Calculated properties

Q: What does r2SCAN+rVV10//rev-vdW-DF2 give for the reaction H2* → 2 H* on Si-terminated tetragonal WSi2(112) precovered with 9.6 N per nm² (surface cell area 1.24 nm²) (remark: the same calculation in rev-vdW-DF2 missed its lab check on clean surfaces' barriers; the layer has a lower arrangement that the search missed; the surface itself rearranges; counts from the reactant's rearranged layer; the top may be too high, as its layer is in a higher form than the reactant's; may include a further rebuilding of the surface)?
A: The apparent activation barrier, referenced to the gas-phase reactant is 1.10 eV and the change in apparent activation energy relative to the clean surface, both measured from the gas phase is 0.55 eV.

Q: What does DFT (r2SCAN) give for an O atom (bonded to 3 In and 1 Zn; 3.12 Å from the defect) at interstitial H (charge +1; as a hydroxyl; nearest metals Zn at 2.2 Å, In at 2.6 Å, In at 2.7 Å, In at 2.7 Å and In at 2.9 Å) in amorphous In-Zn mixed oxide with a molar In-to-Zn ratio of 1:1 (remark: such values missed their lab check; a learned potential made the glass)?
A: The ¹⁷O quadrupole coupling C_Q (eQV_zz/h) is -1.77 MHz and the η (EFG) is 0.79.